HSE06 on r2SCAN+rVV10 geometries gives rutile TiO2 ((111) layer biaxially strained by +0.5%, C2/c space group) (remark: not checked against measurements; its symmetry isn't settled) a calculated energy gap of 3.4 eV.
r2SCAN+rVV10//rev-vdW-DF2 gives SiH2(CH3)2* → SiH(CH3)2* + H* on Ir(111) (remark: the same calculation in rev-vdW-DF2 missed its lab check; it probably has a faster way to split; no saddle, as the path falls straight to the products; a reactant or product has no intact minimum) a maximum energy along the proposed reaction path, relative to the gas-phase reactant of -0.44 eV.